MgSc₂SnSi in Pmc2₁, orthorhombic by PET-OMat-S (machine-learned potential) -> aggregate shear-wave velocity VS 3.329 km/s, Debye temperature ΘD from the average sound velocity 398.0 K
NbSn₂S₃Se₃ in P3m1, trigonal, substitutional arsenic on the selenium site (As_Se) (site 1 of 3), 1 in 12 by HSE06+D3(BJ) -> electronic DOS in a window of about ±0.4 eV centered on the Fermi energy 0.165 states/eV per atom